First-principles data

amorphous indium gallium zinc oxide with an atomic ratio of In:Ga:Zn = 5:1:3, In atom (bonded to 5 O; 3.90 Å from the defect) at an O vacancy holding two H (charge +2; as one H on metal and a hydroxyl; the missing O was bonded to 2 In, 1 Ga and 1 Zn; nearest metals In at 2.2 Å, Zn at 2.2 Å, In at 2.3 Å, Ga at 2.3 Å and In at 3.4 Å) by LAK on r2SCAN geometries (remark: such values missed their lab check, which had only other elements; a learned potential made the glass) → C_Q (e²qQ/h) of ¹¹⁵In -155 MHz
interstitial oxygen near the 4H-SiC(0001)/Al2O3 interface, 5.2 Å into the amorphous Al2O3 from interface 2, the C face, (000-1), of 4H-SiC against Al2O3, bonded to 2 Al at charge 0, bonded to 3 Al at charge -2 by HSE (remark: one site in one model; the defect moves or rebonds away from this site; its depth differs with its charge; this method missed its lab check; includes rebonding) → offset ΔQ of the potential energy minima in the configuration coordinate diagram, 0/-2 18.3 amu^½ Å
h-BN [P63/mmc], Si on B's site next to a vacancy of N, at the measured lattice, charge -1, spin 1/2, about C2 symmetry, nucleus: B with 3 N at 1.43 to 1.47 Å, 3.02 Å from the atom with the most spin, mean of 2 alike by PBEsol on HSE06 geometries → ¹¹B Fermi contact term A_iso 3.12 MHz, ¹¹B anisotropic hyperfine constant b (A∥ = a + 2b) 0.60 MHz, boron-11 quadrupole coupling constant (QCC) 3.32 MHz, Voronoi spin population of the atom 0.005 electrons
O vacancy near the SiO2/GaN interface, polar faces of GaN, 1.2 Å into the amorphous SiO2 from interface 1, the Ga face, (0001), of GaN against SiO2, total charge 0, reaction: the O vacancy + H2 → 2 H on its cations by r²SCAN (remark: one path at one site in one model; more than one step, with one saddle converged; not checked against measurements) → transition-state energy relative to the isolated neutral site and gas-phase H2 1.46 eV
SrF2(111), reaction Sr* + 2 F* + Hdmae(g) → Sr vacancy + SrF(dmae)(g) + HF(g) (dmae = 2-dimethylaminoethoxide) at a top Sr atom (originally bonded to 7 F), 1.29 nm² cell by HSE06-D3(BJ)//r2SCAN+rVV10 (remark: r2SCAN+rVV10 missed its lab check on which materials etch) → total reaction energy per atom removed 6.93 eV
cubic rhodium [Fm-3m], (111) cleavage with Ti replacing Rh atoms at the fracture plane, 4.0 Ti per nm² or 1 per 4 primitive cells of the plane, neutral cell, cut between atomic planes 2.19 Å apart, with Ti in the crystal before cleaving by r²SCAN (remark: r2SCAN probably overstates the clean faces' magnetism) → Bader charge on Ti 1.54 e, minimum Ti-Rh distance 2.684 Å, dilation normal to the plane of the sheet 0.05 Å
amorphous indium gallium zinc oxide with an atomic ratio of In:Ga:Zn = 10:1:1, In atom (bonded to 6 O; 3.75 Å from the defect) at interstitial H (charge -1; as a hydroxyl; nearest metals In at 2.4 Å, In at 2.7 Å, In at 2.8 Å, Ga at 2.9 Å and In at 3.4 Å) by r²SCAN (remark: such values missed their lab check, which had only other elements; a learned potential made the glass; the structure isn't a minimum in HSE06; it may ionize in a larger cell; metals trap two of the electrons, and in HSE06 such forms are almost never as stable as charge +1; includes a lasting rearrangement of the glass) → C_Q (e²qQ/h) of ¹¹⁵In 155 MHz, quadrupole asymmetry parameter η 0.67
the gas-phase insertion WOCl4 + GeH2 → WO(GeH2Cl)Cl3 by CCSD(T)//ωB97X-D3(BJ) (remark: the same calculation in ωB97M-V missed its lab check on transition metals' reaction enthalpies) → reaction enthalpy ΔHr (298 K) -180.7 kJ/mol
Ruddlesden-Popper Sr5Ti4O13 with 1 Sr replaced by Pb per 2 formula units, stress-free, space group P1, the ideal Ruddlesden-Popper cell's axes a ≤ b by DFT-LDA (remark: the same calculation in r2SCAN+rVV10 missed its lab check; the cell is polar, so this may be a frozen ferroelectric's response) → wavenumber of the soft transverse optical phonon polarised along a 67 1/cm, b-axis soft-mode frequency 85 1/cm, soft phonon frequency for polarization along c 174 1/cm, ratio of the soft-mode dielectric strength to the ionic permittivity along a 0.13, soft-mode fraction of the ionic dielectric tensor component ε_ion,bb 0.15, relative contribution of the soft mode to the lattice dielectric constant along c 0.11
single zinc adatom at a close-packed step of Ag(100) by r2SCAN+rVV10 (remark: this method missed its lab check on metal adatoms) → E_ads at the step foot (vs. free atom, negative = bound) -1.680 eV
CuAu-ordered Ga0.5Al0.5As [P-4m2], Ce incorporated on the Al sublattice, an ordered alloy by HSE (remark: not checked against measurements) → stable dopant charge state q (the only one) 0.00 e
YAG (YAG) [Ia-3d], Bi incorporated on the Y sublattice by HSE → luminescence band width at room temperature for capture of an electron by the defect with charge +1 0.66 eV